{"formula": "polar orthorhombic HfO2", "sg": "Pca2_1", "case": "Zr_Hf-Si_Hf, charge -1, spin 1/2, about C1 symmetry, nucleus: O with 1 Si at 1.71 Å and 2 Hf at 2.11 to 2.23 Å, 1.71 Å from the atom with the most spin", "xc": "r²SCAN on HSE06 geometries", "remark": "the electron may be partly the host's own; in a test radical the isotropic part was over 25% off the all-electron value", "¹⁷O A_iso [MHz]": -53.5, "¹⁷O dipolar hyperfine coupling T (A∥ = a_iso + 2T) [MHz]": -7.51}
{"formula": "corundum (Al2O3)", "case": "Si_Al-Si_Al, charge +1, spin 1/2, about C1 symmetry, nucleus: O with 1 Si at 1.73 Å and 3 Al at 1.89 to 2.10 Å, 1.73 Å from the atom with the most spin", "xc": "HSE06", "remark": "this charge is never the stable one", "¹⁷O A_iso [MHz]": -113, "¹⁷O dipolar hyperfine coupling T (A∥ = a_iso + 2T) [MHz]": -9.26, "atomic spin population (Voronoi partitioning) [electrons]": 0.063, "spin-up minus spin-down s occupation in the atom's PAW sphere [electrons]": 0.012, "p-projected spin magnetization within the atom's PAW sphere [electrons]": 0.039}